{"compound": "TiCo2Ge", "space_group": "I4/mmm", "method": "PBEsol", "volume per atom [Å³/atom]": 12}
{"compound": "Ba4Mg2AgAuSn4", "space_group": "Imm2", "method": "PET-OMat-S (machine-learned potential)", "Voigt–Reuss–Hill shear modulus [GPa]": 15.54, "isotropic Young's modulus in the Voigt–Reuss–Hill (VRH) scheme [GPa]": 39.85, "Poisson's ratio from the Hill-averaged bulk and shear moduli": 0.282, "polycrystalline longitudinal elastic wave velocity vl [km/s]": 3.035, "isotropic aggregate VS [km/s]": 1.672, "Debye temperature from elastic constants [K]": 170.8}
{"compound": "Nb4RuAlC2", "space_group": "P-6m2", "method": "r2SCAN+SOC", "volume per atom [Å³/atom]": 14}
{"compound": "Li2GeSeTe", "space_group": "P21/m", "method": "revM06", "calculated minimum direct band gap [eV]": 3.162}
{"compound": "CuAl2AsS2", "space_group": "I-4m2", "method": "PET-OMat-S (machine-learned potential)", "remark": "without LO-TO splitting", "highest-frequency Γ mode without LO–TO splitting [cm-1]": 433}
{"compound": "Zn2SSe", "space_group": "I-42d", "system": "+0.5% biaxial strain in the (110) plane", "method": "r2SCAN", "remark": "without LO-TO splitting", "highest-frequency Γ mode without LO–TO splitting [cm-1]": 309}
{"compound": "LiYSSe", "space_group": "R3m", "method": "PBEsol", "volume per atom [Å³/atom]": 21}
{"compound": "RbK4AuSb2", "space_group": "R-3m", "method": "PBEsol", "volume per atom [Å³/atom]": 36}
{"compound": "VFe", "space_group": "Pm-3m", "method": "AM05", "DOS within ~0.2 eV of EF [states/eV per atom]": 1.398, "average electron speed at the Fermi level [10⁵ m/s]": 2.712, "degree of spin polarisation around EF [%]": 59.60, "largest on-site spin moment [Bohr magnetons]": 0.881, "lab value": "ordered moment = 0.91 μB (for Fe, ordered alloy, average Fe moment)"}
{"compound": "ScZrS", "space_group": "P4/nmm", "method": "r2SCAN", "volume per atom [Å³/atom]": 20}
{"compound": "ZnPbP2", "space_group": "I-42d", "system": "+3% biaxial strain in the (001) plane, other dimensions held", "method": "r2SCAN", "strain energy per atom [meV atom⁻¹]": 17.87, "average in-plane stress (tensile positive) [GPa]": 3.737}
{"compound": "MgCd2Se3", "space_group": "P-3m1", "method": "revM11", "calculated electronic band gap [eV]": 5.2}